Calculated properties

Re3Ge7 in Cmcm was studied in DFT-r2SCAN (remark: with spin-orbit coupling), where its E_hull (compound itself excluded from the hull) equals 58 meV atom⁻¹.
Al2BiSb in I-42d was studied in r2SCAN+rVV10 (remark: with spin-orbit coupling), where its E_hull (compound itself excluded from the hull) equals 34 meV atom⁻¹.